PBEsol on HSE06 geometries predicts that Cd at a substitutional site in diamond cubic Si (space group Fd-3m) (charge 0, spin 1, about C3v symmetry, nucleus: Si with 4 Si at 2.36 Å, 5.84 Å from the atom with the most spin, mean of 6 alike) (remark: the ground state is unsure) has a spin-up minus spin-down electron count in the atom's Voronoi cell of 0.016 electrons.